Calculated properties

compound & symmetry & case & theory & remark & substitutional energy [eV] \\
\hline
PtNiCu6 & P4/mmm & zinc replacing nickel (Zn_{Ni}), site fraction 1/4 & SevenNet-l3i5 (machine-learned potential) & - & -0.4 \\
manganese(IV) oxide (MnO2) & P4_2nm & hydrogen replacing oxygen (H_{O}), site fraction 1/24 & r2SCAN & doubtful: it includes the strain energy of another functional's geometry & 2.9 \\
NbWSe3Te & P3m1 & tantalum replacing niobium (Ta_{Nb}), site fraction 1/4 & PBEsol & doubtful: it includes the strain energy of another functional's geometry & 0.3 \\
Hf5C2N3 & C2/m & B substituting for N (site 2 of 2), 1 in 9 & rSCAN & doubtful: it includes the strain energy of another functional's geometry & 2.7 \\
zinc-blende ZnS & - & iodine replacing sulfur (I_{S}), site fraction 1/16 & PET-OMAD-S (machine-learned potential) & - & 1.6 \\
Zr3SiO8 & Cmmm & bismuth replacing zirconium (Bi_{Zr}) (site 2 of 2), site fraction 1/6 & AM05 & doubtful: it includes the strain energy of another functional's geometry & 7.4 \\
Ti2CN & P4/mmm & boron replacing carbon (B_{C}), site fraction 1/8 & vdW-DF2 & doubtful: it includes the strain energy of another functional's geometry & 0.9 \\
Y2C2IBr & - & chlorine replacing bromine (Cl_{Br}) in a sheet, site fraction 1/4 & PBE & - & -0.4 \\
MgLaGa & P31m & lithium replacing magnesium (Li_{Mg}), site fraction 1/9 & r2SCAN & - & 0.2 \\
SiGeN2O & P2_1 & indium replacing germanium (In_{Ge}), site fraction 1/6 & PET-OMat-S (machine-learned potential) & - & 1.9 \\
Ni4AlAs3 & P-6m2 & mercury replacing aluminum (Hg_{Al}), site fraction 1/4 & PBE & doubtful: it includes the strain energy of another functional's geometry & 1.8 \\
PbSi11 & P3m1 & boron replacing silicon (B_{Si}) (site 5 of 11), site fraction 1/44 & PBEsol & - & 0.5 \\